Calculated properties

* orthorhombic SnHfCd2Cu4S8 in Amm2, [100] axis strained uniaxially by +1.6%: DFT-r2SCAN V/N 21 Å³ per atom
* tetragonal Ge8S3Se4Te in P4/mmm: PET-OMat-S (machine-learned potential) lowest optical-branch frequency at the BZ center (negative for an imaginary mode) -136.3 cm-1
* monoclinic NbMn2S4 in C2/m: TM DOS within ~0.2 eV of E_F 0.632 states/eV per atom, spin polarisation of the electronic states near the Fermi level -20.89 %, highest spin moment of any atom 2.381 μB
* Sc2YS in R-3m: DFT (LDA) V/N 22 Å³ per atom
* hexagonal Mo3TaSe8 in P-6m2, under biaxial strain of +1.6% in the (0001) plane, other dimensions fixed: DFT (LDA) DOS within ~0.4 eV of E_F 0.199 states/eV per atom
* LaPtO4 in P-1: PET-OMat-S (machine-learned potential) (remark: without LO-TO splitting) highest optical phonon frequency at Γ 756 cm-1
* GaAl5N5Sb in P3m1: r2SCAN+rVV10 a 3.100 angstrom, cell parameter along the c axis 18.84 angstrom, density 4.197 g/cc, mean nearest-neighbour distance 1.966 angstrom, minimum distance from Sb to its nearest neighbors 2.761 angstrom, largest Sb–ligand distance in the first coordination shell 3.100 angstrom
* ThSi2-type yttrium disilicide, under biaxial strain of +3.6% in the (001) plane, other dimensions fixed: r2SCAN-L DOS within ~0.2 eV of E_F 0.455 states/eV per atom, E(ε) − E(0) 26.84 meV atom⁻¹, average in-plane normal stress (+ tensile, − compressive) 5.693 GPa
* monoclinic C7H3F2As in P2_1/m: HSE12s calculated energy gap 2.9 eV
* orthorhombic MnMg2Se3 in Imm2: MS2 (remark: doubtful) average electron effective mass 1.05 m0
* tetragonal NiCuSr2O3Se in P4/nmm: DFT-r2SCAN density 5.769 g/cc, mean nearest-neighbour distance 2.199 angstrom, a 3.844 angstrom, cell parameter along the c axis 16.54 angstrom, mean bond length between the Ni site and its 5 nearest neighbours 1.947 angstrom
* monoclinic Ni4Au5 in C2/m: BLYP (remark: doubtful) spin polarisation of the electronic states near the Fermi level -60.16 %